DFT results

formula & space group & case & functional & shortest Ga-As distance (among the unstrained crystal's neighbours, at the highest stress) [Å] & longest Ga-As distance (among the unstrained crystal's neighbours, at the highest stress) [Å] & shortest Ga-P distance (among the unstrained crystal's neighbours, at the highest stress) [Å] & longest Ga-P distance (among the unstrained crystal's neighbours, at the highest stress) [Å] \\
\hline
GaAs & F-43m & ordered alloy with P on 1 of 4 As sites, neutral Ga4As3P cell of symmetry P-43m, in shear on (111) along [11-2], other stresses relaxed & r²SCAN & 2.43 & 2.58 & 2.37 & 2.47 \\